First-principles data

[r2SCAN+D3(BJ)-ATM] ordered In₀.₂₅Ga₀.₂₅Al₀.₅N (I-4), (100) facet, 11.4 Å film: ionization potential (IP) = 5.0 eV
[DFT (PBE)] TaWC (P3m1), (11-20) facet, 6.1 Å film: electronic density of states near the Fermi level (within about 0.2 eV) = 0.708 states/eV per atom
[DFT (r2SCAN)] TaW₆ (Fmmm), (010) facet, 11.2 Å film: E_vac − EF = 4.8 eV
[DFT (PBE)] FeNiB₂ (I-4m2), (100) facet, 4.4 Å film: total magnetic moment per atom = 0.4 μB/atom